Within RPBE, O-doped Ru(0001)/bcc Ta(110) coincidence interface (Γ = 1/0.76 atoms/nm², 6:5 interface supercell, twisted by 19.5°, Ta lattice strained 0.2% and -1.8%) (remark: not checked against measurements; an idealized interface, with no sites tried inside the Ta) is found to have a solute binding energy at the most stable site relative to an interstitial site in bulk Ru, negative if bound of -4.44 eV.
O at the (10-11)[1-210] symmetric tilt grain boundary of hcp Ru (Ru-site substitution, d = 1.2 Å from the GB plane, GB area per solute 0.66 nm²) was studied in r²SCAN (remark: this method missed its lab check; the solute relaxes over 1 Å off that site), where its segregation energy from interstitial solution in bulk ruthenium (negative when the solute is bound) equals 0.09 eV.
Within RPBE, N at the coincidence interface of Ru(0001) with N-terminated TiN(111) (one solute atom per 1.01 nm², matched at 16:13 surface cells, rotated by 13.9°, TiN strained by 0.3% and 0.3%) (remark: not checked against measurements; an idealized interface, with no sites tried inside the TiN) is found to have a solute binding energy at the most stable site relative to an interstitial site in bulk Ru, negative if bound of -0.71 eV.
Within r²SCAN, boron at the coincidence-lattice interface between Ru(0001) and the Ta-terminated (0001) face of WC-type TaN (one solute per 1.01 nm² of interface, lattice-matched at 16:13 surface cells with a 13.9° twist, mismatch strain of 2.2% and 2.2% taken up by TaN) (remark: not checked against measurements; an idealized interface, with no sites tried inside the TaN) is found to have a solute binding energy at the most stable site relative to an interstitial site in bulk Ru, negative if bound of -1.73 eV.
Within r2SCAN+rVV10, H at the coincidence interface of Ru(0001) with two sheets of graphene (substituting on the most compressed Ru site, one solute atom per 0.82 nm², matched at 13:16 surface cells, rotated by 13.9°, graphene strained by -1% and -1%) (remark: not checked against measurements; an idealized interface, with no sites tried inside the graphene; the solute relaxes over 1 Å off that site) is found to have a segregation energy from interstitial solution in bulk ruthenium (negative when the solute is bound) of 0.76 eV.
N at the coincidence interface of Ru(0001) with N-terminated wurtzite AlN(000-1) (solute on an Ru site 1.9 Å from the interface, one per 0.76 nm², 4:3 cell match, 30° rotation, AlN strain 0.5% and 0.5%) was studied in r²SCAN (remark: not checked against measurements; an idealized interface, with no sites tried inside the AlN), where its segregation energy from interstitial solution in bulk ruthenium (negative when the solute is bound) equals -0.21 eV.